First-principles data

HISS gives Ca1 Ga1 Pt1 (11-20) [P-6m2] (10.7 Å thick) a N(E) within ~0.2 eV of EF of 0.455 states/eV per atom.

HSE06 predicts that a (001)-cut slab of Ga1 Pd1 Sc1 (approximately 8 Å thick, with Al on the outermost Ga sites) has a N(E) within ~0.2 eV of EF of 0.533 states/eV per atom.

r²SCAN gives the (10-10) surface of Ba6NiCu [P-31c] (13.2 Å film) a N(E) within ~0.2 eV of EF of 0.933 states/eV per atom.

r2SCAN+D3(BJ) gives Au2 In1 Pd1 [I-4m2] a N(E) within ~0.2 eV of EF of 0.365 states/eV per atom and an average vF of 9.423 10⁵ m/s.

LDA predicts that Ag1 Ca1 Ge2 (010) [Pnma] (10.8 Å thick) has a N(E) within ~0.2 eV of EF of 0.383 states/eV per atom.

vdW-DF gives As2 Cu1 Lu1 (100) [P4/nmm] (5.7 Å thick) a N(E) within ~0.2 eV of EF of 0.518 states/eV per atom.

rev-vdW-DF2 predicts that a (0001)-cut slab of Hf1 Nb2 Ta2 (about 10 Å thick, orientation given in the ordered crystal's axes, with titanium in place of the outermost tantalum) has a N(E) within ~0.2 eV of EF of 1.727 states/eV per atom, a near-EF spin polarization of 3.49 % and a max. atomic spin moment ms of 0.458 μ_B.

PBEsol+SOC predicts that Ge1 Nd1 Sc1 [I4/mmm] has a N(E) within ~0.2 eV of EF of 2.396 states/eV per atom, a max. atomic spin moment ms of 3.176 μ_B and a maximum absolute site-resolved orbital moment m_orb of 2.203 μ_B.

mTASK predicts that Rh2 Si1 (100) [Pnma] (10.7 Å thick) has a N(E) within ~0.2 eV of EF of 0.669 states/eV per atom.

LDA predicts that Pd8 Sn1 (110) [I4/mmm] (11.7 Å thick) has a N(E) within ~0.2 eV of EF of 1.148 states/eV per atom.

r²SCAN gives Pt2 Ru1 Sc3 (110) [P4/mmm] (4.6 Å thick) (remark: doubtful) a N(E) within ~0.2 eV of EF of 0.628 states/eV per atom.

PBEsol gives the (100) surface of MgVGe [P4/nmm] (3.8 Å film) a N(E) within ~0.2 eV of EF of 1.190 states/eV per atom.